PBE+D3 run on CdHgTe2 (P-4m2) finished: ΔH_mix relative to HgTe (F-43m) and CdTe (F-43m) = 4.286 meV per atom
HSE06 run on cubic ordered Cd0.25Hg0.75Te (P-43m) (remark: doubtful: it includes the strain energy of another functional's geometry) finished: ΔH_mix relative to HgTe (F-43m) and CdTe (F-43m) = 9.312 meV per atom